Simulation summary

Ca₂FeMoSb₄ (P4̄m2), at 6 GPa
functional: DFT-PBE
density of states within about 0.2 eV of the Fermi level: 0.508 states/eV per atom
spin polarisation near the Fermi level: -9.31 %
largest spin moment on one atom: 2.290 μB

CrNbCSi (R3m), -0.8% biaxial strain in the (0001) plane
functional: DFT-PBEsol
density of states within about 0.2 eV of the Fermi level: 0.930 states/eV per atom
mean Fermi velocity: 2.647 10⁵ m/s
spin polarisation near the Fermi level: -9.02 %
largest spin moment on one atom: 0.227 μB
energy relative to the unstrained cell: 1.530 meV/atom
mean in-plane stress, positive in tension: -2.344 GPa

antiperovskite NiFe₃N
functional: rSCAN
density of states within about 0.2 eV of the Fermi level: 0.702 states/eV per atom
spin polarisation near the Fermi level: -71.82 %
largest spin moment on one atom: 2.681 μB

ZrMoN₂ (P3̄m1), +1% uniaxial strain along [1-100]
functional: DFT (LDA)
density of states within about 0.2 eV of the Fermi level: 0.328 states/eV per atom
mean Fermi velocity: 3.556 10⁵ m/s
energy relative to the unstrained cell: 1.302 meV/atom
uniaxial stress, positive in tension: 3.952 GPa

InAs (indium monoarsenide) (Fm3̄m), on the lattice of InSb
functional: DFT-PBE
density of states within about 0.2 eV of the Fermi level: 0.747 states/eV per atom
mean Fermi velocity: 7.271 10⁵ m/s

WReTe4 (P-6m2), on the lattice of TiReTe4
functional: SCAN
density of states within about 0.2 eV of the Fermi level: 0.358 states/eV per atom

Fe3NiB2 (Fmm2), -1% biaxial strain in the (001) plane
functional: DFT (LDA)
density of states within about 0.2 eV of the Fermi level: 0.978 states/eV per atom
spin polarisation near the Fermi level: -29.52 %
largest spin moment on one atom: 1.488 μB
energy relative to the unstrained cell: 1.721 meV/atom
mean in-plane stress, positive in tension: -3.931 GPa

NbWS₄ (Cm), -1.5% uniaxial strain along [010]
functional: GFN1-xTB (tight binding)
density of states within about 0.2 eV of the Fermi level: 0.677 states/eV per atom
energy relative to the unstrained cell: 1.451 meV/atom
uniaxial stress, positive in tension: -2.287 GPa

TiZr₂HfSi₄ (Pmm2)
functional: DFT (r2SCAN)
density of states within about 0.2 eV of the Fermi level: 0.402 states/eV per atom

Ti₂IrCo₂Al (Amm2), +1.5% biaxial strain in the (100) plane
functional: DFT (r2SCAN)
density of states within about 0.2 eV of the Fermi level: 0.640 states/eV per atom

Pb₂FeNbO₆ (P4/mmm), +1.2% biaxial strain in the (001) plane
functional: DFT-PBE
remark: not the ground state; doubtful
density of states within about 0.2 eV of the Fermi level: 0.279 states/eV per atom

CoNi2Cu (C2/m), +2% biaxial strain in the (001) plane
functional: DFT-PBEsol
density of states within about 0.2 eV of the Fermi level: 1.105 states/eV per atom
mean Fermi velocity: 2.533 10⁵ m/s
spin polarisation near the Fermi level: -68.11 %
largest spin moment on one atom: 1.668 μB
energy relative to the unstrained cell: 8.131 meV/atom
mean in-plane stress, positive in tension: 5.916 GPa